Calculated properties

Co7O2(AsO6)(AsO4) in Imma by r²SCAN+U → G 63 GPa, modulus of elasticity 167 GPa
HgCdO$_{2}$ in C2/m by HSE06+D3 → computed E$_{g}$ 2.06 eV
Zr$_{3}$Sn$_{2}$S$_{8}$ in C2/m by r²SCAN → net spin moment 0.00 μ_B/atom
HfOsGe in P-62m by r²SCAN → density 15.00 g/cc, formation energy ΔE$_{cp}$ relative to the most competing phases 26 meV/atom, crystal binding energy relative to isolated atoms 6.76 eV/atom, density of states at the Fermi energy 0.39 per eV per atom